First-principles data

CsMn2Zn2Sb3 (P63/mmc) by the learned potential PET-OMATPES, at its own relaxed structure and not DFT's => mean atomic volume of the MLFF-optimized structure 28.77 Å3/atom, formation energy ΔEf with structures relaxed and evaluated by a machine-learned interatomic potential -0.299 eV per atom, formation energy with respect to competing phases, with relaxations and energies from the same ML interatomic potential 62 meV/atom
Cr2Mn2Ge2N (I4/mmm, No. 139) by the learned potential PET-OMATPES, at its own relaxed structure and not DFT's => mean atomic volume of the MLFF-optimized structure 13.88 Å3/atom, formation energy ΔEf with structures relaxed and evaluated by a machine-learned interatomic potential -0.324 eV per atom, formation energy with respect to competing phases, with relaxations and energies from the same ML interatomic potential 78 meV/atom
Tl2Cu2SiSe4 (C2, No. 5) by the learned potential PET-MAD, at its own relaxed structure and not DFT's => mean atomic volume of the MLFF-optimized structure 23.37 Å3/atom, formation energy ΔEf with structures relaxed and evaluated by a machine-learned interatomic potential -0.417 eV per atom, formation energy with respect to competing phases, with relaxations and energies from the same ML interatomic potential 28 meV/atom
Pb2FeI2F4 (I4/mmm, No. 139) by the learned potential PET-OMATPES, at its own relaxed structure and not DFT's => mean atomic volume of the MLFF-optimized structure 22.99 Å3/atom, formation energy ΔEf with structures relaxed and evaluated by a machine-learned interatomic potential -1.813 eV per atom, formation energy with respect to competing phases, with relaxations and energies from the same ML interatomic potential 97 meV/atom
Y2Pt3Al (P21/m, No. 11) by the learned potential PET-MAD, at its own relaxed structure and not DFT's => mean atomic volume of the MLFF-optimized structure 19.76 Å3/atom, formation energy ΔEf with structures relaxed and evaluated by a machine-learned interatomic potential -1.258 eV per atom, formation energy with respect to competing phases, with relaxations and energies from the same ML interatomic potential 58 meV/atom
Ba2CoInO5 (Imma, No. 74) by the learned potential PET-OMATPES, at its own relaxed structure and not DFT's => mean atomic volume of the MLFF-optimized structure 15.66 Å3/atom, formation energy ΔEf with structures relaxed and evaluated by a machine-learned interatomic potential -2.230 eV per atom, formation energy with respect to competing phases, with relaxations and energies from the same ML interatomic potential -31 meV/atom
RbBaC6I (P3m1, No. 156) by the learned potential PET-MAD, at its own relaxed structure and not DFT's => mean atomic volume of the MLFF-optimized structure 19.17 Å3/atom, formation energy ΔEf with structures relaxed and evaluated by a machine-learned interatomic potential -0.451 eV per atom, formation energy with respect to competing phases, with relaxations and energies from the same ML interatomic potential 59 meV/atom
LiVAs (P4/nmm, No. 129) by the learned potential PET-OMATPES, at its own relaxed structure and not DFT's => mean atomic volume of the MLFF-optimized structure 15.54 Å3/atom, formation energy ΔEf with structures relaxed and evaluated by a machine-learned interatomic potential -0.683 eV per atom, formation energy with respect to competing phases, with relaxations and energies from the same ML interatomic potential 18 meV/atom